DFT results

| crystal | space group | theory | E<sub>form</sub> [eV per atom] |
|---|---|---|---|
| tetragonal cobalt palladium silicide CoPd<sub>5</sub>Si<sub>2</sub> | P-4, no. 81 | r²SCAN | -0.48 |
| In3SbS4 | Pmn21 | r2SCAN+rVV10 | -0.64 |